Task: estimate the PBEsol result for YHf3N4 [R-3m, rhombohedral].
Answer: modulus of rigidity (G) 163 GPa and tensile modulus 403 GPa

Task: estimate the HSE06 result for tetragonal cadmium diphosphide.
Answer: HSE06 hole complexity factor 2.9, smallest eigenvalue of the HSE06 hole effective mass tensor 0.61 mₑ, HSE06 hole effective mass along the heaviest direction 1.17 mₑ, smallest HSE06 direct gap between the top two valence bands near the band edge 0.13 eV, assured Nv*K* for holes (HSE06) 2.9 and assured hole DOS mass mdh calculated with the HSE06 hybrid functional 1.83 mₑ

Task: estimate the the study of doping limits (r²SCAN, against HSE06's band edges) result for NaGe2N3 [Cmc2_1, orthorhombic].
Answer: upper limit of the Fermi level under n-type doping, measured down from the CBM -0.29 eV and E_pin(p-type) − E_VBM 0.92 eV

As measured, GaSe (phase not stated) has a formation enthalpy of -35 kcal/mol (298 K, combustion calorimetry).
Task: estimate the r²SCAN+D4 result for beta-GaSe [P63/mmc].
Answer: formation energy from the elements -0.68 eV atom⁻¹